CoScZn₃ (P-1)
functional: r²SCAN
formation energy: -0.19 eV per atom

Ba₃Co₄Sn₁₆ (I4/mmm)
functional: r²SCAN
formation energy: -0.17 eV per atom

As₂Ba₅OPt (Cmc2₁)
functional: r2SCAN+rVV10
formation energy: -1.54 eV per atom

Ag₂InMg (P6₃/mmc)
functional: r²SCAN
formation energy: -0.14 eV per atom

Ca₃O₆Ta (R-3)
functional: r²SCAN
formation energy: -3.06 eV per atom

BaMg10Ag2 (Fmmm)
functional: r²SCAN
formation energy: -0.09 eV per atom

Sr3ZnCoO6 (P-1)
functional: r2SCAN+U
formation energy: -2.34 eV per atom

N₄Y₃Zr₂ (P-3m1)
functional: r2SCAN+rVV10
formation energy: -1.80 eV per atom

Ag₅La₂Zn₁₂ (R-3m)
functional: r²SCAN
formation energy: -0.23 eV per atom

PS₄Sr (P-1)
functional: r2SCAN+rVV10
formation energy: -1.06 eV per atom

FePd2Ag (R3m)
functional: r²SCAN
formation energy: -0.07 eV per atom

AcCuO₆Pu (C2)
functional: r²SCAN
formation energy: -2.40 eV per atom

Ag₄AlMg (Amm2)
functional: r²SCAN
formation energy: -0.10 eV per atom

CoYZn₁₁ (C2/m)
functional: r²SCAN
formation energy: -0.20 eV per atom

BaLaSe2 (R-3m)
functional: r2SCAN+rVV10
formation energy: -2.31 eV per atom

C₁₄H₁₄O₃ (P-1)
functional: r2SCAN+rVV10
formation energy: -0.19 eV per atom